r2SCAN+rVV10 run on WSeS (P-6m2) finished: Δa/a (%) per 1% ΔV/V = 0.11, percent change in lattice parameter c per 1% change in volume = 0.78
r²SCAN run on InAgSiS4 (I-4) finished: ion-clamped dielectric constant = 5.41, ionic permittivity = 3.25, index of refraction = 2.33, birefringence magnitude = 0.011, sub-bandgap reflectance = 0.159, electronic contribution to the polarizability = 24.1 Å³ per formula unit